cristobalite-like GeSe2 (I-42d), Si on Se's site by r2SCAN+rVV10 => distance between Si and its nearest neighbor Ge in the -1 charge state 2.43 Å, off-center displacement of Si (charge state -1) 0.77 Å, distance between Si and its nearest neighbor Se in the -2 charge state 2.39 Å, off-center displacement of Si (charge state -2) 0.31 Å
GeAsSe (Pnna), Si interstitial (Si_{i}) by DD-RSH-CAM (remark: the guest may have taken a host atom's site) => distance between Si and its nearest neighbor Ge in the 0 charge state 2.36 Å